DFT results

According to HSE06 on r2SCAN geometries, a Ga atom (with a share of the trapped electrons; neighbours O at 1.88, 1.92 and 2.02 Å; nearest metal Ga at 2.48 Å; 2.39 Å from the defect) at interstitial H (charge -1; as a hydroxyl; nearest metals Ga at 2.4 Å, Ga at 2.4 Å, In at 2.5 Å, In at 2.6 Å and Ga at 3.0 Å) in amorphous indium-gallium oxide (1:5 In:Ga) (remark: such values missed their lab check; a learned potential made the glass; metals trap two of the electrons, and in HSE06 such forms are almost never as stable as charge +1) has a ⁷¹Ga QCC (C_Q) of -24.9 MHz and an asymmetry parameter of the nuclear quadrupole interaction of 0.85.
According to HSE06 on r2SCAN geometries, a Ga atom (bonded to 4 O; 2.66 Å from the defect) at interstitial H (charge -1; as a hydroxyl; nearest metals Zn at 2.4 Å, Ga at 2.7 Å, In at 2.8 Å, In at 2.9 Å and Zn at 3.3 Å) in amorphous-phase InGaZnO$_4$ (remark: such values missed their lab check; a learned potential made the glass; metals trap two of the electrons, and in HSE06 such forms are almost never as stable as charge +1; includes a lasting rearrangement of the glass) has a ⁷¹Ga QCC (C_Q) of 23.0 MHz.
At the LAK on r2SCAN geometries level, a Ga atom (bonded to 6 O; to 5 O without the defect; 3.78 Å from the defect) at an O vacancy holding two H (charge 0; as two H on metals; the missing O was bonded to 3 Ga; nearest metals Ga at 1.7 Å, Ga at 1.9 Å, Ga at 2.1 Å, Ga at 2.9 Å and Ga at 3.2 Å) in amorphous-phase Ga$_2$O$_3$ (remark: such values missed their lab check; a learned potential made the glass) shows a ⁷¹Ga QCC (C_Q) of 22.3 MHz.